| compound | symmetry | case | functional | remark | result |
|---|---|---|---|---|---|
| WTi₂IrO₈ | Cmm2, orthorhombic | F_O (site 2 of 4), x_F = 3.12% | DFT-HSE06 | doubtful: this method may have relaxed the cell to another structure than the given one | average DOS within approximately ±0.4 eV of the Fermi level 0.093 states/eV per atom |
| (010)-oriented Y₆PSe₃S₂ surface | C2/m, monoclinic | thickness t = 11.8 Å | DFT-r2SCAN | - | surface energy σ 1.0 J/m^2 |